DFT (PBEsol) predicts that SrCaS2O8 (P-3m1, #164) has an atomic volume of 14.7 Å³/atom.

DFT (PBEsol) gives Ti10PbSi (C2/m, #12) (remark: doubtful: it relaxed to a cell whose proportions differ from the given one's by over 8%) an atomic volume of 16.6 Å³/atom.

DFT (PBEsol) gives BaCaN12 (Pm) an atomic volume of 14.3 Å³/atom.

hybrid DFT (HSE06) predicts that Sc2MnRu2Sn (C2/m, #12) has an electronic density of states near the Fermi level (within about 0.4 eV) of 0.223 states/eV per atom, a spin polarisation in the vicinity of the Fermi level of 15.45 %, a max. atomic spin moment ms of 4.171 Bohr magnetons and a formation energy referenced to the P-3m1 phases of Sc2Ru3Sn and Sc2Mn3Sn of -49.68 meV/atom.